Computed values

We ran DFT-r2SCAN on Hf$_{2}$TiZn (space group P4/mmm, no. 123) and found that its mean atomic volume is 19.1 Å³/atom.